First-principles data

Crystal  System  Method  Remark  Vacancy-mediated migration barrier of substitutional Ag on Cu sites along [-101], as an Ag–vacancy pair [eV]  Vacancy-mediated migration barrier of substitutional Ag on Cu sites along [1-21], as an Ag–vacancy pair [eV]
Ag diffusion along the coincidence interface of Cu(111) with Ta-terminated trigonal Ta2N(0001)  13:9 surface unit cells, twist angle 13.9°, in-plane strain in Ta2N of -1.2% and -1.2%  r2SCAN  this method missed its lab check; an idealized interface  1.44  1.44